Calculated properties

Ru monomer on Zn(0001) | r2SCAN+rVV10 (remark: the adatom is partly embedded, or the surface buckles under it) | nearest-neighbour distance to Zn at the preferred adsorption site: 2.26 Å | adatom z coordinate at its ground-state site, with the clean surface's topmost atom at z = 0: 1.35 Å | net atomic charge from Bader analysis at the most stable site: -0.50 e | Hirshfeld spin moment (absolute value) of the adsorbed atom at its global-minimum adsorption site: 0.00 μ_B
gas-phase reaction GeMe3(acac) → GeMe3 + acac, acac: acetylacetonato | ωB97M-V//PBE0-D3(BJ) (remark: not checked against measurements) | bond strength as the dissociation enthalpy at T = 298 K: 326.1 kJ/mol | Δ_rG (298 K, 1 bar): 268 kJ/mol | Δ_rG (500 K, 1 bar): 227 kJ/mol | Δ_rG (700 K, 1 bar): 186 kJ/mol
β-Si3N4, complex formed by boron at the silicon position and phosphorus at the silicon position, charge -1, spin 1/2, about C1 symmetry, nucleus: Si with 4 N at 1.72 to 1.74 Å, 3.15 Å from the atom with the most spin | HSE06 (remark: this charge is never the stable one; the isotropic part lacks core polarization) | ²⁹Si isotropic hyperfine coupling constant: -88.8 MHz | axial component b of the ²⁹Si hyperfine tensor (A∥ = a + 2b): -4.88 MHz
isolated Mn atom on a suspended pristine 1T-HfS2 monolayer, where it lands, in a periodic sheet of 48 atoms | HSE06+rVV10 on r2SCAN+rVV10 geometries | absolute HOMO level on the vacuum scale, atom side: -5.14 eV | ε_LUMO relative to E_vac on the atom's side: -4.63 eV
In-Ga-Zn oxide (amorphous, 3:1:2 metal atomic ratio), O atom (neighbours Zn at 1.92 Å (which has 4 O), Zn at 2.08 Å (4 O), In at 2.17 Å (6 O), In at 2.24 Å (5 O); 1.94 Å from the defect) at an O vacancy (charge +2; the missing O was bonded to 2 In and 1 Zn; nearest metals Zn at 2.0 Å, In at 2.3 Å, In at 2.6 Å, Ga at 3.2 Å and Zn at 3.3 Å) | r2SCAN (remark: not checked against measurements; a learned potential made the glass; without the cell's charged background, about 0.2 eV higher per unit of positive charge; with the core hole its sign may differ) | O 1s BE shift (initial state only) vs. mean O BE of the defect-free film: 0.63 eV | O 1s BE shift (initial state only, same atom, defective minus pristine): 1.37 eV
wurtzite AlN with Sc on 8.33% of the cation sites, (0001) film at +3% biaxial strain, one quasi-random Al44Sc4N48 cell | r2SCAN+rVV10 | density: 3.195 g cm⁻³ | effective polar phonon frequency perpendicular to the c axis: 614 cm-1 | effective frequency of polar phonons polarized along c: 544 cm-1
gaseous [GaMe2I]2 | PBE0-D3(BJ) | interatomic distance between the central gallium atom and the carbon atom of the ligand: 1.947 Å | interatomic distance between the central gallium atom and the iodine atom of the ligand: 2.746 Å | IAO charge on the central Ga: 0.64 e | Bader partial charge on the Ga centre: 1.25 e | M···M distance (M = central atom): 3.693 Å
bare Mo(110) surface, reaction MoO2Cl2 → MoOCl2* + O* at a full inhibitor layer of hexafluoroacetylacetone (enol) (bound by Hhfac → C5HO2F6* + ½ H2; 2.6 per nm²), 1.54 nm² cell | r2SCAN+rVV10 (remark: other bonds change too; the inhibitors move aside, over an unknown barrier) | net Bader charge of the reacting O atom at the TS: -1.12 e
one arsenic atom incorporated on the ruthenium sublattice of RuAl at 1.3 Å below the aluminum-terminated (100) face | rev-vdW-DF2 (remark: metastable, as the impurity lies over 1 eV lower away from the site) | As z-coordinate relative to the top atoms of the clean slab (positive towards vacuum): -1.58 Å | As off-centering distance: 0.32 Å | As–Ru nearest-neighbour distance: 2.59 Å | As–Al nearest-neighbour distance: 2.64 Å | atoms-in-molecules (AIM) charge of arsenic: -1.00 e | maximum host-atom displacement: 0.19 Å
CH2 adsorbate on a fluorinated α-Al2O3(0001) slab, 15.3 bridging F atoms/nm², coverage 0.73 per nm², intact | r2SCAN+rVV10 (remark: at best metastable, as a reacted form is lower in r2SCAN+rVV10; a bond of the surface opens) | Bader charge on the adsorbate (net, positive for electron loss): -0.07 e | adsorption-induced vacuum level shift: -0.29 eV | absolute Hirshfeld spin moment of the adsorbate: 0.00 μ_B
bare AlN(10-10), C atom (in C3H7O; bonded to 3 H and C; C-C 1.54 Å) of reacted iPrOH (split into C3H7O (on Al) and H (on N)), coverage 1.08 per nm² | r2SCAN ΔSCF on r2SCAN+rVV10 geometries (remark: not checked against measurements; other products may be lower) | core-level C 1s binding-energy shift (relative to C bonded to 3 H and C in gaseous iPrOH): -0.94 eV | initial-state part of the C 1s shift (relative to C bonded to 3 H and C in gaseous iPrOH): 0.82 eV | final-state (screening) part of the C 1s shift (relative to C bonded to 3 H and C in gaseous iPrOH): -1.76 eV
bare (001) surface of monoclinic HfO2, etch step CCl4(g) → CCl3 (near the surface, with no covalent bond to it) + Cl (on 2 Hf), where the CCl3 is held as a cation (CCl4 breaking its C-Cl bond), 1.06 nm² cell | r2SCAN+rVV10 (remark: the product is barely a minimum; the surface is metastable, as it has a lower form) | ZPE(product) − ZPE(separated reactants): 0.02 eV
gaseous Ta(O)H, name: hydridooxotantalum | CCSD(T)//ωB97X-D3(BJ) (remark: not checked against measurements; a ground state's spin is unsure; spin-contaminated) | vertical electron affinity: 1.43 eV | EA (adiabatic): 1.49 eV
Gd-doped wurtzite AlN with Gd on 41.7% of cation sites, stress-free, one quasi-random Al28Gd20N48 cell, uniform polarization reversal through the layered hexagonal structure | r2SCAN+rVV10 (remark: not checked against measurements) | barrier height for polarization switching: 199.5 meV per formula unit | reaction energy of polarization switching, E_final − E_initial, without dopant rearrangement: -8.6 meV per formula unit
pristine Co(0001), surface Co atom (bonded to 9 Co, and to C of the adsorbate; level with the adsorbate-free surface's top heavy atom; one of 6 alike) beside reacted GaMe3 (split into CH3Ga (on Co) and 2 × CH3 (on Co)), coverage 1.19 per nm² | r2SCAN+rVV10 (remark: other products may be lower) | length of the shortest cobalt–cobalt bond: 2.42 Å | largest bond length d(Co–Co): 2.51 Å | interatomic distance of the Co-C bond (substrate to adsorbate): 2.17 Å
bilayer BN (0° twist, sliding from Ab Bc to Ab Ca), under a vertical pressure of 4 GPa, sites lettered from the bottom, anions in capitals | r2SCAN+rVV10 (remark: not checked against measurements) | monolayer 2D elastic constant C11: 304.7 N/m | monolayer 2D elastic constant C12: 64.7 N/m
reaction of H2SO4(aq) with the low-k SiOCH model cluster Si(CH3)3-OSiH3 that cleaves the Si–O bond, 3 further explicit waters, etchant at 1 mol/L, its parts already together, direct path with no adduct | LC-ωPBE-D3(BJ)/SMD//B3LYP-D4 (remark: this method missed its lab check) | ΔG(separated reactants → reactant complex) at 25 °C: 20.6 kJ/mol | ΔG_TS vs. isolated reactants (Si–O formation + Si–O scission + 2 H transfers, T = 25 °C): 92.8 kJ/mol | G_rel of the product complex (25 °C, reference: infinitely separated reactants): 22.8 kJ/mol
ScSi (Cmcm), 0.2 at.% excess Sc | RPBE + transition-state theory with r2SCAN vibrations (remark: the same calculation in r2SCAN missed its lab check on diffusion in compounds; a lower path may exist) | -d ln D/d(1/k_BT) at 300 °C, D being the net-transport (not tracer) diffusivity of Sc along a: 3.02 eV | log₁₀(D_a / cm² s⁻¹) for net Sc transport at 100 °C (non-tracer): -43.6 | log₁₀(D_a / cm² s⁻¹) for net Sc transport at 300 °C (non-tracer): -29.3 | log₁₀(D_a / cm² s⁻¹) for net Sc transport at 400 °C (non-tracer): -25.4
clean Ge(001)-(2×1) apart from the reaction site, reaction PH2* → PH* + H* (decomposition of an adsorbed fragment; the group's H moves to a surface Ge atom that is bonded to its site, and its P atom bonds to a surface Ge atom that is bonded to its site) at neighbouring atoms of two dimers in one row (Ge-PH2 and Ge-H), 2.56 nm² cell | r2SCAN+rVV10 | zero-point energy correction to the activation energy: -0.07 eV | zero-point correction to ΔE_rxn: -0.01 eV
bare InAs(110), reaction Bi (adatom) + As (top layer) → Bi (top layer) + As (adatom) (an adatom's exchange into the top layer), 1.57 nm² cell | r2SCAN+rVV10 (remark: not checked against measurements; a lower path may exist) | E_a: 1.16 eV | reverse barrier: 0.56 eV
perovskite (CaTiO3)_8 containing 1 substitutional Zr at Ti positions, stress-free, space group P1, pseudocubic axes a ≤ b ≤ c | PBEsol on r2SCAN+rVV10 geometries (remark: not checked against measurements) | average zirconium Born charge along a: 6.37 e | average Z*_bb(Zr): 6.37 e | Born effective charge along c averaged over all Zr ions: 6.50 e | average oxygen Born charge along a: -3.02 e | average Z*_bb(O): -3.02 e | Born effective charge along c averaged over all O ions: -2.99 e
the gas-phase dissociation Se(tBu)Cl⁺ → SeCl⁺ + tBu | ωB97M-V//ωB97X-D3(BJ) (remark: not checked against measurements) | energy of dissociation at 0 K: 3.45 eV
Ag (Fm-3m, cubic) | PBEsol on rescaled r2SCAN geometries (remark: not checked against measurements) | bulk Sharvin conductance per unit area in the [110] direction at 300 K: 0.925 ×10¹⁵ S/m²
4H-SiC, rhodium at the silicon position, on the 2b site with 4 C neighbours at a mean 1.89 Å | DD-RSH-CAM | most positive stable charge: 1 e | minimum stable charge state: -2 e
H-terminated GaN(0001), reaction CH3(g) + H* → CH4(g) (abstraction by a radical) at a surface Ga atom, H on three top atoms in four, 1.05 nm² cell | transition-state theory on RPBE//r2SCAN+rVV10 (remark: r2SCAN+rVV10 missed its lab check on barriers) | log10 of the reaction rate per free site in s⁻¹ from the gas at 1 Torr and 700 °C: 0.6 | log10 of the reaction rate per free site in s⁻¹ from the gas at 1 Torr and 900 °C: 1.1 | log10 of the reaction rate per free site in s⁻¹ from the gas at 1 Torr and 1100 °C: 1.4
amorphous In-Ga-Zn oxide (In:Ga:Zn = 10:1:1), 14 O atoms (those within 4 Å of the defect) at an O vacancy holding one H (charge -1; as H on metal; the missing O was bonded to 4 In; nearest metals In at 2.2 Å, In at 2.2 Å, In at 2.2 Å, In at 2.3 Å and In at 3.6 Å) | r2SCAN (remark: not checked against measurements; a learned potential made the glass; it may ionize in a larger cell; metals trap two of the electrons, and in HSE06 such forms are almost never as stable as charge +1; without the cell's charged background, about 0.2 eV higher per unit of positive charge) | average O 1s XPS binding-energy shift (initial-state approximation, referenced to the same atoms without the defect): -0.11 eV
the gas-phase dissociative ionization e⁻ + CH2OH → HOCH⁺ + H + 2 e⁻, parent molecule: hydroxymethyl radical | ωB97M-V//ωB97X-D3(BJ) (remark: not checked against measurements) | thermochemical threshold E_th(0 K): 12.30 eV
(2×2) phase of fcc-site O on Ir(111) at 1/4 ML coverage, Cl atom (bonded to Si; one of 5 alike) of intact adsorbed Si2Cl6, coverage 0.98 per nm² | r2SCAN ΔSCF on r2SCAN+rVV10 geometries (remark: not checked against measurements; at best metastable, as a reacted form is lower) | Cl 2p3/2 binding-energy shift excluding final-state relaxation, relative to Cl bound to Si in gaseous Si2Cl6 and aligned to the vacuum level by adding the adsorbate-free work function: 0.48 eV
gas-phase reaction Ru(dmp)2 → Ru(dmp) + dmp, dmp: 3-dimethylaminopropyl | PBE0-D3(BJ) (remark: not checked against measurements; a ground state's spin is unsure) | bond strength as the dissociation enthalpy at T = 298 K: 370.4 kJ/mol | reaction entropy at 298 K and 1 bar: 251 J/(mol K)
gas-phase dissociation ZnMe(hfac)⁻ → ZnMe⁻ + hfac, hfac: hexafluoroacetylacetonato | ωB97M-V//ωB97X-D3(BJ) (remark: not checked against measurements) | energy of dissociation at 0 K: 5.42 eV
non-defect Ga-O bond near the interface of a-InGaZnO4 covered by a-Al2O3, 2.3 Å into the amorphous InGaZnO4 from interface 1, total charge 0, reaction: among the atoms of Ga-O + HF, a step that breaks Ga-O and O-H and forms O-H | HISS (remark: one path at one site in one model; a more direct path may be much lower; not checked against measurements) | ΔE‡ (forward): 0.41 eV | reverse barrier: 0.75 eV
cyclo[CCH2CHCHCHCH2CH2CH]* → cyclo[CCHCH2CH2CHCHCHCH]* + H* on Si-terminated IrSi(011) (b < a < c) | rev-vdW-DF2 (remark: this method missed its lab check) | intrinsic activation energy of the surface step, from the adsorbed reactant: 0.58 eV